Crystal, Case, Theory, Ground-state spin multiplicity
gaseous Mo(NtBu)Me2⁺, cation of: (tert-butylimido)dimethylmolybdenum, ωB97M-V//ωB97X-D3(BJ), 2
gaseous Cr(CO)5(PMe3), -, ωB97M-V//PBE0-D3(BJ), 1